* chlorinated α-Al2O3(0001) surface holding 5.1 bridging OH and 5.1 terminal Cl per nm², surface O atom (bonded to 3 Al, and to Ti of the adsorbate; 2.6 Å below the adsorbate-free surface's top heavy atom; one of 3 alike) beside the adsorbed product of the step O-H* + Ti(OiPr)4 → O-Ti(OiPr)3* + iPrOH, coverage 0.73 per nm²: r²SCAN+rVV10 (remark: the product may have lower forms) shortest bond length O-Al 1.79 Å, longest bond length O-Al 2.00 Å, bond length O-Ti (to the adsorbate) 2.19 Å